First-principles data

r2SCAN meta-GGA gives Ti3NbC4 (R-3m) a formation energy of -0.9 eV per atom.

r2SCAN meta-GGA predicts that LaPd2GeSb (P4/nmm) has a formation energy of -1.0 eV per atom.